Computed values

triclinic BiZrO4 (P-1), start: r²SCAN; GW (G₀W₀@r²SCAN); computed band gap 2.49 eV
tetragonal ZrCu4Si2 (P42/mnm); DFT-r2SCAN; mean energy of a set of vacancies 1.41 eV